Within DFT (PBE), an isolated sheet of zirconium sulfide ZrS2 (-2% equibiaxial in-plane strain) is found to have a conduction band minimum below the vacuum level of 5.37 eV.
A sheet of GaSe was studied in DFT (PBEsol), where its conduction band minimum below the vacuum level equals 3.74 eV.
An isolated sheet of Cu2 S2 Se2 W1 (-0.8% equibiaxial in-plane strain) was studied in PW91 (remark: doubtful), where its conduction band minimum below the vacuum level equals 4.00 eV.
Within DFT (PBE), an isolated sheet of molybdenum selenide MoSe2 is found to have a conduction band minimum below the vacuum level of 3.88 eV.
Within hybrid DFT (HSE06), a sheet of ZrTiS6 (remark: doubtful) is found to have a conduction band minimum below the vacuum level of 4.88 eV.
An isolated sheet of Pt1 S1 Se1 was studied in rev-vdW-DF2 (remark: doubtful), where its conduction band minimum below the vacuum level equals 4.23 eV.
An isolated sheet of ordered W0.5Mo0.5Se2 was studied in HSEsol, where its conduction band minimum below the vacuum level equals 3.70 eV.
Within HSEsol, an isolated sheet of ordered Zr0.5Ti0.5SnS4 (+3% equibiaxial in-plane strain) is found to have a conduction band minimum below the vacuum level of 5.71 eV.
Within DFT (PBEsol), an isolated sheet of hafnium zirconium selenide HfZr2Se6 is found to have a conduction band minimum below the vacuum level of 5.15 eV.
Within DFT (PBEsol), an isolated sheet of S1 Se1 Sn1 (remark: doubtful) is found to have a conduction band minimum below the vacuum level of 5.76 eV.
An isolated sheet of ordered GeS0.5Se0.5 was studied in hybrid DFT (HSE06) (remark: doubtful: the step to a band edge, which was taken from another method's bands, may not hold here), where its conduction band minimum below the vacuum level equals 3.08 eV.
Within DFT (PBE), an isolated sheet of tungsten telluride WTe2 is found to have a conduction band minimum below the vacuum level of 3.62 eV.
Within WC, an isolated sheet of tungsten sulfide WS2 is found to have a conduction band minimum below the vacuum level of 3.83 eV.
Within DFT (PBE), a sheet of PbO (-2% biaxial strain in its plane) is found to have a conduction band minimum below the vacuum level of 1.95 eV.
Within DFT (r2SCAN), a sheet of CoCl2 (+4% uniaxial strain along a shortest lattice vector) is found to have a conduction band minimum below the vacuum level of 5.44 eV.
Within revPBE+D3(BJ), an isolated sheet of Ag1 Bi1 P2 Se6 (-1.5% equibiaxial in-plane strain) (remark: doubtful) is found to have a conduction band minimum below the vacuum level of 4.12 eV.